Calculations on the reaction Zn(N2H4)* + N2H4(g) → Zn(N2H4)2* at a top Zn atom (originally bonded to 4 F and 1 O) on (10-10) surface of fluorinated wurtzite-type ZnO, 11.9 F atoms/nm² (surface area of 1.34 nm² per cell) with rev-vdW-DF2//r²SCAN+rVV10 (remark: not checked against measurements; a state may be metastable; the surface is metastable, as it has a lower form) yield a reaction energy of the ligand's uptake of -1.38 eV. Calculations on the reaction Y* + HCOOH(g) → Y(HCOO)* + H* (on O) at a top Y atom (originally bonded to 5 O) on clean Y2O3(111), bixbyite (D5_3) structure (surface area of 1.94 nm² per cell) with ωB97M-V//r²SCAN+rVV10 (remark: not checked against measurements; a state may be metastable) yield a reaction energy of the ligand's uptake of -2.86 eV. Calculations on the reaction Al* + F* + Al(CH3)3(g) → Al(CH3)* + AlF(CH3)2(g) at the added Al atom (originally bonded to 5 F) on (01-12) face of α-AlF3 after addition of one AlF3 formula unit (surface area of 1.92 nm² per cell) with RPBE//r²SCAN+rVV10 (remark: not checked against measurements) yield a reaction energy of the ligand's uptake of -0.35 eV. Calculations on the reaction ZrCl3* + F* + SiCl4(g) → ZrCl4* + SiFCl3(g) at a top Zr atom (originally bonded to 6 F) on amorphous ZrF4 (1.39 nm² cell) with RPBE//r²SCAN+rVV10 (remark: not checked against measurements; a state may be metastable; one site of one small amorphous model) yield a reaction energy of the ligand's uptake of 0.42 eV. Calculations on the reaction Ga(tfac)2* + Htfac(g) → Ga(tfac)3* + H* (on O) (tfac = trifluoroacetylacetonate) at a top Ga atom (originally bonded to 3 O) on bare β-Ga2O3(010) (1.37 nm² cell) with r²SCAN+rVV10 (remark: not checked against measurements; a state may be metastable; crowded by its periodic images; the surface is metastable, as it has a lower form) yield a reaction energy of the ligand's uptake of -2.32 eV. Calculations on the reaction Al(OCH3)2* + F* + Si(CH3)3(OCH3)(g) → Al(OCH3)3* + SiF(CH3)3(g) at a top Al atom (originally bonded to 3 F and 3 O) on fluorinated α-Al2O3(0001), with 10.2 F per nm² (in a rebuilt form of the surface, 1.37 nm² cell) with rev-vdW-DF2//r²SCAN+rVV10 (remark: not checked against measurements; the starting site has a lower form; the surface has many rebuilt forms, and lower ones may exist) yield a reaction energy of the ligand's uptake of -0.43 eV. Calculations on the reaction ZrCl* + F* + SiCl4(g) → ZrCl2* + SiFCl3(g) at a top Zr atom (originally bonded to already come out onto the surface, 6.4 Å from its site, and has 6 F) on fluorinated (-111) facet of m-ZrO2 carrying 18.0 F per square nanometre (rebuilt surface structure, A_cell = 1.33 nm²) with r²SCAN+rVV10 (remark: not checked against measurements; the surface has many rebuilt forms, and lower ones may exist; the surface is metastable, as it has a lower form) yield a reaction energy of the ligand's uptake of -0.30 eV. Calculations on the reaction ZrCl* + F* + SiCl4(g) → ZrCl2* + SiFCl3(g) at the added Zr atom (originally bonded to 6 F) on β-ZrF4(100) decorated with a single ZrF4 unit (surface area of 1.54 nm² per cell) with ωB97M-V//r²SCAN+rVV10 (remark: not checked against measurements) yield a reaction energy of the ligand's uptake of -0.22 eV.